Computed values

formula	space group	system	method	result
ordered Sn0.4Si0.2Ge0.4	Cm	-	DFT (PBEsol)	min. optical phonon freq. at Γ (imag. as negative) 36.12 1/cm
Ga7As3Sb4	R3m	-	DFT (PBEsol)	min. optical phonon freq. at Γ (imag. as negative) 27.99 1/cm; direction-averaged lattice contribution to the thermal conductivity at room temperature 15.23 W/(m·K); in-plane (⊥ c) lattice thermal conductivity at room temperature 16.98 W/(m·K); c-axis lattice thermal conductivity at room temperature 11.74 W/(m·K); lattice thermal conductivity (κxx + κyy + κzz)/3 at room temperature with one isotope per element 15.49 W/(m·K)
BaSr4N2O2	C2/m	-	MACE-MPA-0 (machine-learned potential)	min. optical phonon freq. at Γ (imag. as negative) -46.69 1/cm
CaPb2SnTe4	P2/m	+1.2% uniaxial strain along [001]	DFT (PBEsol)	min. optical phonon freq. at Γ (imag. as negative) 24.99 1/cm
NbInSn	Cmcm	-	DFT (PBEsol)	min. optical phonon freq. at Γ (imag. as negative) 71.09 1/cm
zinc tin phosphide	P-4m2	-	DFT (PBEsol)	min. optical phonon freq. at Γ (imag. as negative) 79.65 1/cm
Sr2Cu2HfSe5	C2/m	-	MACE-MPA-0 (machine-learned potential)	min. optical phonon freq. at Γ (imag. as negative) 38.22 1/cm
Ca4N2HCl	R-3m	-	PBE0	min. optical phonon freq. at Γ (imag. as negative) 64.87 1/cm
ScPtRhIn	F-43m	-	hybrid DFT (HSE06)	min. optical phonon freq. at Γ (imag. as negative) 101.0 1/cm
TiSn3SSe7	P3m1	-	r2SCAN+D3(BJ)	min. optical phonon freq. at Γ (imag. as negative) 15.40 1/cm
ordered MgSe0.25Te0.75	Pm	-	DFT (PBEsol)	min. optical phonon freq. at Γ (imag. as negative) 37.63 1/cm
Zr3PdPt2Zn3In3	Imm2	at 5 GPa	DFT (PBEsol)	min. optical phonon freq. at Γ (imag. as negative) 36.14 1/cm
ordered AlP0.25As0.5Sb0.25	R3m	-	DFT (r2SCAN)	min. optical phonon freq. at Γ (imag. as negative) 52.74 1/cm; direction-averaged lattice contribution to the thermal conductivity at room temperature 40.34 W/(m·K); in-plane (⊥ c) lattice thermal conductivity at room temperature 47.67 W/(m·K); lattice thermal conductivity (κxx + κyy + κzz)/3 at room temperature with one isotope per element 40.92 W/(m·K)
Cs2AuBr	P4/mmm	in the Cs2AuCl lattice	SevenNet-l3i5 (machine-learned potential)	min. optical phonon freq. at Γ (imag. as negative) 35.30 1/cm
ordered BaZn2Al0.5Ga0.5Ge	Amm2	-	DFT (PBEsol)	min. optical phonon freq. at Γ (imag. as negative) 49.25 1/cm
ordered In0.4Ga0.2Al0.4N	R3m	under uniaxial strain of -1% in the [1-100] direction	DFT (PBEsol)	min. optical phonon freq. at Γ (imag. as negative) 59.83 1/cm
alpha-platinum dioxide	P-3m1	-	DFT (LDA)	min. optical phonon freq. at Γ (imag. as negative) 513.5 1/cm
ordered Cd2Sn0.5Ge0.5O4	C2/m	-	r2SCAN+D3(BJ)	min. optical phonon freq. at Γ (imag. as negative) 62.81 1/cm
SnNiSb	F-43m	-	DFT (LDA)	min. optical phonon freq. at Γ (imag. as negative) 123.8 1/cm
Y3LuCo4	Cm	at 7.5 GPa	DFT (PBEsol)	min. optical phonon freq. at Γ (imag. as negative) 90.06 1/cm
LaBiRuAlO6	R3	-	MACE-MPA-0 (machine-learned potential)	min. optical phonon freq. at Γ (imag. as negative) 84.13 1/cm
NaAgGa2Te4	I-4	-2.25% biaxial strain in the (001) plane	HSEsol	min. optical phonon freq. at Γ (imag. as negative) 24.83 1/cm
MgTiAu4	Cmmm	-	PET-OMAD-S (machine-learned potential)	min. optical phonon freq. at Γ (imag. as negative) 23.56 1/cm
InAl2P3	P3m1	at 3 GPa	DFT (PBEsol)	min. optical phonon freq. at Γ (imag. as negative) 57.26 1/cm; direction-averaged lattice contribution to the thermal conductivity at room temperature 27.87 W/(m·K); in-plane (⊥ c) lattice thermal conductivity at room temperature 32.91 W/(m·K); c-axis lattice thermal conductivity at room temperature 17.77 W/(m·K); lattice thermal conductivity (κxx + κyy + κzz)/3 at room temperature with one isotope per element 27.92 W/(m·K)
CaLa2SnO	P4/mmm	-	DFT (PBEsol)	min. optical phonon freq. at Γ (imag. as negative) 90.41 1/cm
TiCu3	Fm-3m	in the VCu3 lattice	DFT (PBEsol)	min. optical phonon freq. at Γ (imag. as negative) 179.3 1/cm
PNO	I2_12_12_1	under uniaxial strain of -1.6% in the [100] direction	DFT (r2SCAN)	min. optical phonon freq. at Γ (imag. as negative) 234.5 1/cm; average ε∞ 3.067; direction-averaged n(0) 1.751
barium indate	P2_1/c	in the Ba2Bi2O5 lattice	MACE-MPA-0+D3(BJ) (machine-learned potential)	min. optical phonon freq. at Γ (imag. as negative) -94.31 1/cm
Al5NAs4	Imm2	-	DFT (PBEsol)	min. optical phonon freq. at Γ (imag. as negative) 74.03 1/cm
Sr3PCl3	Pm-3m	-	DFT (r2SCAN)	min. optical phonon freq. at Γ (imag. as negative) 67.18 1/cm; direction-averaged lattice contribution to the thermal conductivity at room temperature 3.466 W/(m·K); lattice thermal conductivity (κxx + κyy + κzz)/3 at room temperature with one isotope per element 3.487 W/(m·K)
InCu2PSe4	I-42m	-	vdW-DF-cx	min. optical phonon freq. at Γ (imag. as negative) 17.26 1/cm
rhombohedral bismuth	R-3m	-	BEEF-vdW	min. optical phonon freq. at Γ (imag. as negative) 81.93 1/cm